1. amorphous form of Ga2O3, O atom (neighbours Ga at 1.85 Å (which has 5 O), Ga at 1.89 Å (4 O), Ga at 1.90 Å (5 O); 2.39 Å from the defect) at an O vacancy (charge +2; the missing O was bonded to 4 Ga; nearest metals Ga at 2.0 Å, Ga at 2.1 Å, Ga at 2.5 Å, Ga at 2.7 Å and Ga at 3.1 Å): r²SCAN ΔSCF (remark: not checked against measurements; a learned potential made the glass; without the cell's charged background, about 0.2 eV higher per unit of positive charge) core-level O 1s binding-energy shift (relative to its element's mean in the defect-free film) 0.38 eV
2. gaseous CrO2H(NMe2), name: (dimethylamido)hydridodioxochromium: B2GP-PLYP-D3(BJ)//ωB97X-D3(BJ) (remark: not checked against measurements; the double hybrid and the other functionals disagree) adiabatic ionization energy (the cation is rearranged) 8.62 eV, vertical electron affinity 0.20 eV
3. tetragonal rutile tin dioxide, point defect Tc_Sn, charge 0, spin 3/2, about D2h symmetry, nucleus: O with 1 Tc at 2.03 Å and 2 Sn at 2.07 Å, 2.03 Å from the atom with the most spin, mean of 2 alike: r²SCAN on HSE06 geometries (remark: in a test radical the isotropic part was over 25% off the all-electron value) isotropic ¹⁷O hyperfine coupling a -1.72 MHz, axial ¹⁷O hyperfine coupling b (A∥ = a + 2b) -2.47 MHz
4. polar orthorhombic (Pca21) HfO2 with Y on 12.5% of the cation sites and compensating vacancies on 3.12% of the O sites, (111) film at +2% biaxial strain, one quasi-random Hf28Y4O62 cell, uniform polarization reversal with oxygen crossing the cation planes, through Pbcm: HSE06 on r²SCAN+rVV10 geometries calculated band gap (at the transition state) 4.94 eV
5. reaction H2O2 + Ge(OH)(OGeH3)3 → Ge(OH)(OOH)(OGeH3)2 + GeH3(OH) in aqueous solution, undissociated molecules at 1 mol/L in pure water, no explicit solvent: ωB97M-V/SMD//B3LYP-D4 (remark: checked against only a few measurements) Gibbs energy of reaction at 25 °C 15.3 kJ/mol, electronic energy of reaction 21.5 kJ/mol
6. nickel monoaluminide (NiAl) (Pm-3m), palladium atoms randomly occupying nickel lattice sites, 25.0 per 100 lattice sites, or 50% of the Ni sites: DFT-PBEsol density of states at the Fermi level 0.35 states/(eV atom)
7. niobium nitride (NbN) (P-6m2), point defect Li_Nb, rich limits set by the pure elements or spontaneous vacancies, ignoring other compounds: RPBE on r²SCAN geometries (remark: not checked against measurements) solution energy (Nb-rich, Li from bulk Li) 1.98 eV, solution energy (N-rich, Li from bulk Li) 0.07 eV
8. the reaction Ir(cod)Cp(g) + 1/2 CH3OH(g) → Ir(s) + cod(g) + CpH(g) + 1/2 HCHO(g), cod: 1,5-cyclooctadiene: rev-vdW-DF2 (remark: this method missed its lab check, putting depositions too far uphill) electronic reaction energy 0.43 eV, reaction free energy with each gas at 1 bar (200 °C) -0.57 eV, reaction free energy with each gas at 1 bar (300 °C) -0.77 eV, reaction free energy with each gas at 1 bar (400 °C) -0.96 eV